| formula | space group | case | experiment | method | result |
|---|---|---|---|---|---|
| titanium nickelide (TiNi) | #129 | - | TiNi (phase not stated): density 6.45 g/cm³ (near-equiatomic alloy) | r2SCAN | lattice constant a 3.087 Å; length of lattice vector c 5.643 Å; mass per unit volume 6.580 g cm⁻³; mean nearest-neighbour distance 2.482 Å; Ti–neighbour distance averaged over the 14 closest atoms 2.812 Å |
| hexagonal Ni<sub>3</sub>In | - | Ag substituting for Ni, 8.33% Ag-doped | - | PBEsol+DMFT | largest long-lived d-shell local moment in the paramagnetic state 0.187 μ_B; largest instantaneous d-electron local moment 1.008 μ_B |